DFT results

HSE06 + SOC run on BaCuTeF in P4/nmm, electrons in the conduction band finished: Seebeck coefficient at 600 K and a carrier concentration of 1e+18 cm⁻³ = -468 μV K⁻¹, Seebeck coefficient at 600 K and a carrier concentration of 1e+19 cm⁻³ = -273 μV K⁻¹, Seebeck coefficient at 600 K and a carrier concentration of 1e+20 cm⁻³ = -105 μV K⁻¹
r2SCAN + SOC run on BaAs₂F₈ in C2/m, p-type transport finished: Seebeck coefficient at 600 K and a carrier concentration of 1e+18 cm⁻³ = 785 μV K⁻¹, Seebeck coefficient at 600 K and a carrier concentration of 1e+19 cm⁻³ = 586 μV K⁻¹, Seebeck coefficient at 600 K and a carrier concentration of 1e+20 cm⁻³ = 388 μV K⁻¹, Seebeck coefficient at 600 K and a carrier concentration of 1e+21 cm⁻³ = 194 μV K⁻¹
HSE06 + SOC run on chalcopyrite CdGeP2 in I-42d, holes finished: Seebeck coefficient at 600 K and a carrier concentration of 1e+18 cm⁻³ = 556 μV K⁻¹, Seebeck coefficient at 600 K and a carrier concentration of 1e+19 cm⁻³ = 365 μV K⁻¹, Seebeck coefficient at 600 K and a carrier concentration of 1e+20 cm⁻³ = 205 μV K⁻¹, Seebeck coefficient at 600 K and a carrier concentration of 1e+21 cm⁻³ = 91 μV K⁻¹
HSE06 + SOC run on Pt₂SeS₃ in C2/m, electrons in the conduction band finished: Seebeck coefficient at 600 K and a carrier concentration of 1e+18 cm⁻³ = -666 μV K⁻¹, Seebeck coefficient at 600 K and a carrier concentration of 1e+19 cm⁻³ = -469 μV K⁻¹, Seebeck coefficient at 600 K and a carrier concentration of 1e+20 cm⁻³ = -276 μV K⁻¹, Seebeck coefficient at 600 K and a carrier concentration of 1e+21 cm⁻³ = -111 μV K⁻¹
r2SCAN + SOC run on BaGeTeO₆ in P6̄c2, electrons in the conduction band finished: Seebeck coefficient at 600 K and a carrier concentration of 1e+18 cm⁻³ = -500 μV K⁻¹, Seebeck coefficient at 600 K and a carrier concentration of 1e+19 cm⁻³ = -305 μV K⁻¹, Seebeck coefficient at 600 K and a carrier concentration of 1e+20 cm⁻³ = -133 μV K⁻¹
HSE06 + SOC run on Rh3InSnSe2 in R-3m, electrons finished: Seebeck coefficient at 600 K and a carrier concentration of 1e+18 cm⁻³ = -25 μV K⁻¹, Seebeck coefficient at 600 K and a carrier concentration of 1e+19 cm⁻³ = -26 μV K⁻¹, Seebeck coefficient at 600 K and a carrier concentration of 1e+20 cm⁻³ = -30 μV K⁻¹, Seebeck coefficient at 600 K and a carrier concentration of 1e+21 cm⁻³ = -51 μV K⁻¹
r2SCAN + SOC run on zinc selenide ZnSe in R3m, p-type transport finished: Seebeck coefficient at 600 K and a carrier concentration of 1e+18 cm⁻³ = 592 μV K⁻¹, Seebeck coefficient at 600 K and a carrier concentration of 1e+19 cm⁻³ = 395 μV K⁻¹, Seebeck coefficient at 600 K and a carrier concentration of 1e+20 cm⁻³ = 209 μV K⁻¹, Seebeck coefficient at 600 K and a carrier concentration of 1e+21 cm⁻³ = 75 μV K⁻¹
r2SCAN + SOC run on Ca₄GeN₄ in P2₁/c, p-type transport finished: Seebeck coefficient at 600 K and a carrier concentration of 1e+18 cm⁻³ = 771 μV K⁻¹, Seebeck coefficient at 600 K and a carrier concentration of 1e+19 cm⁻³ = 572 μV K⁻¹, Seebeck coefficient at 600 K and a carrier concentration of 1e+20 cm⁻³ = 375 μV K⁻¹, Seebeck coefficient at 600 K and a carrier concentration of 1e+21 cm⁻³ = 185 μV K⁻¹
HSE06 + SOC run on Ba₂MgB₂S₆ in C2/m, p-type transport finished: Seebeck coefficient at 600 K and a carrier concentration of 1e+18 cm⁻³ = 652 μV K⁻¹, Seebeck coefficient at 600 K and a carrier concentration of 1e+19 cm⁻³ = 454 μV K⁻¹, Seebeck coefficient at 600 K and a carrier concentration of 1e+20 cm⁻³ = 257 μV K⁻¹, Seebeck coefficient at 600 K and a carrier concentration of 1e+21 cm⁻³ = 83 μV K⁻¹
r2SCAN + SOC run on cubic ZnZrF₆, p-type transport finished: Seebeck coefficient at 600 K and a carrier concentration of 1e+18 cm⁻³ = 831 μV K⁻¹, Seebeck coefficient at 600 K and a carrier concentration of 1e+19 cm⁻³ = 633 μV K⁻¹, Seebeck coefficient at 600 K and a carrier concentration of 1e+20 cm⁻³ = 434 μV K⁻¹, Seebeck coefficient at 600 K and a carrier concentration of 1e+21 cm⁻³ = 235 μV K⁻¹
r2SCAN + SOC run on KNaS2O7 in P-1, electrons finished: Seebeck coefficient at 600 K and a carrier concentration of 1e+18 cm⁻³ = -516 μV K⁻¹, Seebeck coefficient at 600 K and a carrier concentration of 1e+19 cm⁻³ = -320 μV K⁻¹, Seebeck coefficient at 600 K and a carrier concentration of 1e+20 cm⁻³ = -141 μV K⁻¹
r2SCAN + SOC run on Cu₂BeSiS₄ in I4̄2m, p-type transport finished: Seebeck coefficient at 600 K and a carrier concentration of 1e+18 cm⁻³ = 676 μV K⁻¹, Seebeck coefficient at 600 K and a carrier concentration of 1e+19 cm⁻³ = 478 μV K⁻¹, Seebeck coefficient at 600 K and a carrier concentration of 1e+20 cm⁻³ = 286 μV K⁻¹, Seebeck coefficient at 600 K and a carrier concentration of 1e+21 cm⁻³ = 138 μV K⁻¹